Within r2SCAN+rVV10, Mn2 S5 Sc2 (No. 160) is found to have a density of 3.16 g/cc and a cohesive energy Ec of 5.13 eV atom⁻¹.